Computed values

Ga8Cu3Ni2 (Cmmm, no. 65); DFT (r2SCAN); width of the energy range where the principal components of Re ε differ in sign: 0.00 eV; absorptive part ε2 of the interband dielectric function averaged from 800 to 2500 nm: 24
FePtO4 (Cmmm); r2SCAN+U (remark: metallic, and in good metals electrons carry most of the heat); Pugh ratio (K/G): 2.39; speed of longitudinal sound waves: 6.19 km/s; transverse elastic wave velocity vt: 3.21 km/s; average speed of sound: 3.59 km/s; θD: 485 K; minimum phonon thermal conductivity: 1.4 W/(m·K)
NbTaB3 (Cmcm, no. 63); DFT (r2SCAN); imaginary part of the interband dielectric function at 3 eV: 14; imaginary part of the interband dielectric function at 5 eV: 11
Fe2Ir6Zn (P42/mnm); DFT (r2SCAN); total magnetic moment per atom: 0.70 Bohr magnetons per atom
C16H28O2S2Si4 (P-1, no. 2); r2SCAN+rVV10; electric field gradient Vzz at O: 8.58 ×10²¹ V/m²; η of the EFG at O: 0.19; O quadrupolar coupling magnitude: 5.31 MHz; O NQR frequency ν_NQR (highest line): 1.58 MHz; electric field gradient Vzz at S: 16.1 ×10²¹ V/m²; η of the EFG at S: 0.31
CoMgAs2O7 (P21/c, no. 14); hybrid DFT (HSE06); max. abs. magnetic moment per Co atom (within atomic spheres): 2.58 μB
Ni7Co (P-6m2, no. 187); DFT (r2SCAN); partial DOS of Co 3d states at EF per eV and Co atom: 1.34; partial DOS of Ni 3d states at EF per eV and Ni atom: 1.49
IrRuCaP2 (P3221, no. 154); DFT (r2SCAN); average Bader volume per Ca atom: 13.4 Å³; average Bader volume per Ru atom: 17.9 Å³; average Bader volume per Ir atom: 22.9 Å³; average Bader volume per P atom: 16.9 Å³